Q: What does r²SCAN give for the C54 TiSi2(001) / 7 atomic planes of N-terminated rock-salt TiN(111) / hcp Ru(0001) junction (lowest layer first, 2D unit cells matched 3:7:9, largest strain 2.7%, 18° then 19° between close-packed rows of neighboring crystals, shortest axis a, longest axis c) (remark: an idealized interface)?
A: The interlayer spacing (between the lower TiSi2 and the TiN) is 1.63 Å, the shortest Si-N distance (between the lower TiSi2 and the TiN) is 1.81 Å, the shortest Si-Ti distance (between the lower TiSi2 and the TiN) is 2.92 Å, the shortest Ti-N distance (between the lower TiSi2 and the TiN) is 1.91 Å and the shortest Ti-Ti distance (between the lower TiSi2 and the TiN) is 2.75 Å.

Task: estimate the r²SCAN result for CsCl-type RuAl(110) on both sides of 7 atomic planes of N-terminated rock-salt TaN(111) (bottom-to-top order, 8:12:8 commensurate interface supercell (surface cells per layer), max. strain 3%, layer-to-layer twist of close-packed rows 7°, then 7°) (remark: an idealized interface; a layer is distorted or partly rebuilt).
Answer: interlayer spacing (between the lower RuAl and the TaN) 1.80 Å, shortest Al-N distance (between the lower RuAl and the TaN) 2.02 Å, shortest Al-Ta distance (between the lower RuAl and the TaN) 2.89 Å, shortest Ru-N distance (between the lower RuAl and the TaN) 2.03 Å and shortest Ru-Ta distance (between the lower RuAl and the TaN) 2.70 Å